DFT results

Crystal, Case, Method, Remark, Result
reaction Cu(dmap)2* → Cu(CH3N(CH3)CH2CH(CH2)O)(dmap)* + H* on Al-terminated θ-CuAl2(001) precovered with 1.6 dmap per nm², "1.83 nm² cell, dmap: 1-dimethylamino-2-propoxide", RPBE//rev-vdW-DF2, "the surface itself rearranges; the layer rearranges into a higher form than its reference, and a lower one may exist", apparent activation energy relative to the gas-phase reactant 1.15 eV
5-atom Bi cluster on the Ir(111) surface, without surface reaction, RPBE, "the same calculation in r2SCAN+rVV10 missed its lab check; a larger cell may hold a lower, longer shape", E_upright/heaped − E_flat 2.67 eV